Computed values

near-interfacial V_O defect with one H atom added, a-Al<sub>2</sub>O<sub>3</sub> on a-InGaZn<sub>4</sub>O<sub>7</sub>, at a depth of 0.7 Å in amorphous Al<sub>2</sub>O<sub>3</sub> from interface 1 by r²SCAN (remark: one site in one model; includes a wider rearrangement of the stack; a lower structure may be missing; the passivant doesn't stay bonded at the defect; its depth differs with its charge; not checked against measurements) -> H binding energy relative to interstitial H 4.5 Å into a-Al<sub>2</sub>O<sub>3</sub>, positive if bound, E<sub>F</sub> at the VBM of a-InGaZn<sub>4</sub>O<sub>7</sub> 0.20 eV, hydrogen binding energy with respect to interstitial H 4.5 Å into amorphous Al<sub>2</sub>O<sub>3</sub> (positive = bound), Fermi level in the middle of the amorphous InGaZn<sub>4</sub>O<sub>7</sub> band gap 0.20 eV, binding energy (positive if bound) relative to interstitial H 4.5 Å into the amorphous Al<sub>2</sub>O<sub>3</sub>, Fermi level at the CBM of amorphous InGaZn<sub>4</sub>O<sub>7</sub> 0.20 eV